DFT (LDA) predicts that Ce-alloyed polar Pca2₁ ZrO₂ with Ce on 3.12% of cation sites (no applied stress, random alloy modelled by one Zr₃₁CeO₆₄ SQS, single-domain, axis convention: 1 the longest axis, 3 parallel to P on the fluorite-referenced branch) (remark: not checked against measurements) has a stiffness tensor element c11 of 397 GPa, a stiffness tensor element c22 of 391 GPa, a stiffness tensor element c33 of 370 GPa, a stiffness tensor element c23 of 134 GPa, a stiffness tensor element c13 of 130 GPa and a stiffness tensor element c12 of 166 GPa.
r2SCAN+rVV10 predicts that the band of the rock of CH3 bonded to Si (the highest in wavenumber of 3 such; 3 modes per cell) at the reacting site after the step O-H* + SiMe3(NMe2) → O-SiMe3* + HNMe2 on dried amorphous SiO2, with strained, exposed Si and 1.4 free OH per nm² (1.5 nm² cell) (remark: not checked against measurements; one small patch, and a learned potential made the glass; the product may have lower forms) has an infrared intensity I_⊥ (per cell, field perpendicular to the surface plane) of 72 km/mol.
rev-vdW-DF2//r2SCAN+rVV10 gives Br-covered Al(111) at a coverage of 7.3 Br atoms/nm², starting from the clean surface (0.83 nm² slab cell) (remark: a rebuilt layer, which a real surface needn't reach; r2SCAN+rVV10 missed its lab check on level shifts) an E_vac − E_F of 5.72 eV and a modification-induced work function change, ΔΦ of 1.48 eV.
RPBE//rev-vdW-DF2 predicts that MoO(OH)Br₂* dissociation into MoOBr₂* and OH* on Mo(111) (remark: this method puts whole depositions too far uphill) has a reaction energy at infinite separation of the adsorbed species of -0.58 eV.
HSE06-D3(BJ)//r2SCAN+rVV10 gives the reaction Hf(hfac)3* + F* + Hhfac(g) → Hf(hfac)4* + HF(g) at a top Hf atom (originally bonded to 5 F and 1 O) on amorphous HfO₂ (6.7 F nm⁻²) (1.19 nm² slab cell) (remark: not checked against measurements; a state may be metastable; crowded by its periodic images; one patch of a glass that a learned potential made; the surface is metastable, as it has a lower form) a reaction energy of the ligand's uptake of 1.61 eV.
r2SCAN ΔSCF predicts that a Ga atom (neighbours O at 1.81, 1.82, 1.86 and 1.90 Å; nearest metal Zn at 3.09 Å; 2.46 Å from the defect) at interstitial H (charge +1; as a hydroxyl; nearest metals Ga at 2.5 Å, Ga at 2.6 Å, In at 2.6 Å, Ga at 2.9 Å and Zn at 3.1 Å) in amorphous InGaZnO4 (remark: not checked against measurements; a learned potential made the glass; without the cell's charged background, about 0.2 eV higher per unit of positive charge) has a Ga 2p chemical shift in binding energy, referenced to the average of all Ga sites in the defect-free film of 0.36 eV.
r2SCAN+rVV10 predicts that an isolated ZnO(112̄0) slab of 3 cation planes built from the P6_3mc wurtzite phase (bare surfaces) (remark: not checked against measurements) has a film-center polar displacement along the bulk polar direction divided by the bulk polar displacement of 112 %, a magnitude of the in-plane relative cation–anion displacement in the middle of the slab of 0.699 Å and a magnitude of the cation off-centring relative to the anions, perpendicular to the surface, at the centre of the film of 0.000 Å.
rev-vdW-DF2 gives Cu(hfac)2 adsorbed on Al-terminated θ-CuAl2(001) precovered with 3.8 CH3 per nm² (1.83 nm² cell, hfac: hexafluoroacetylacetonate) (remark: this method missed its lab check on clean surfaces; the surface itself rearranges; it may split as it lands; the search may have missed a lower arrangement of the layer) an adsorption energy (negative values indicate binding) of -5.69 eV.
PBE0-D3(BJ)//ωB97X-D3(BJ) gives the gas-phase protolysis WH2Cp2 + HCOOH → WH2(HCOO)Cp + CpH (remark: the same calculation in ωB97M-V missed its lab check on transition metals' reaction enthalpies) a H(products) − H(reactants) at 298 K of 152.8 kJ/mol.
optB86b-vdW predicts that AbA/BaB/AbA/BaB-stacked 4-layer MoS₂ (atomic planes listed from the bottom, A/B/C for anions and a/b/c for cations) (remark: not checked against measurements) has a Δz between the facing atomic planes of layers 1 and 2 (bottom layer = 1) of 3.058 Å, a Δz between the facing atomic planes of layers 2 and 3 (bottom layer = 1) of 3.058 Å and a Δz between the facing atomic planes of layers 3 and 4 (bottom layer = 1) of 3.058 Å.
r2SCAN+rVV10 predicts that the reaction Zr(acac)2* + F* + Hacac(g) → Zr(acac)3* + HF(g) at a top Zr atom (originally bonded to 6 F) on β-ZrF₄(1̄11) surface (1.80 nm² slab cell) (remark: not checked against measurements) has a reaction energy of the ligand's uptake of 0.08 eV.
ωB97M-V//PBE0-D3(BJ) predicts that the gas-phase reaction CuCl → Cu + Cl has a 298 K enthalpy of reaction of 374.9 kJ/mol.